1. the reaction Si3H8* → SiH3SiH2SiH2* + H* on Si-terminated NiSi2(111) precovered with 7.8 CO per nm², 1.15 nm² cell: optB88-vdW//rev-vdW-DF2 (remark: the same calculation in rev-vdW-DF2 missed its lab check on clean surfaces' barriers; the layer has a lower arrangement that the search missed; the surface itself rearranges; counts from the reactant's rearranged layer; the top may be too high, as its layer is in a higher form than the reactant's; the layer is metastable; it binds differently on the clean surface) change in apparent activation energy relative to the clean surface, both measured from the gas phase -0.22 eV